Computed values

## a free-standing (100) film of 6 cation layers cut from polar orthorhombic (Pca21) Hf0.5Zr0.5O2, polar axis c, Hf and Zr in alternate planes, 1×2 cell, bare, doped with 2 Dy for Hf and 1 O vacancy per 51 Å² cell, dopants in the outermost cation layer at the face with the lower vacuum level before doping
r2SCAN on r2SCAN+rVV10 geometries results
remark: the same calculation in r2SCAN+rVV10 missed its lab check; the doped film is only metastable; the doped film is only metastable with the dopants in the middle; includes a rearrangement of a face with the dopants in the middle
Dy segregation energy relative to the film center, negative when favorable: -0.391 eV per Dy